DFT results

G₀W₀@r2SCAN predicts that nitryl hexafluoroantimonate in Cmmm, No. 65 (gap: G0W0) has a minimum vertical gap from one-shot GW before the excitonic correction of 9.32 eV.

G₀W₀@r2SCAN predicts that potassium strontium orthovanadate in Pnma, No. 62 (gap: G0W0) has a minimum vertical gap from one-shot GW before the excitonic correction of 6.63 eV.

G₀W₀@r2SCAN gives beta-NaFeO2-type lithium gallium disulfide (gap: G0W0) a minimum vertical gap from one-shot GW before the excitonic correction of 4.95 eV.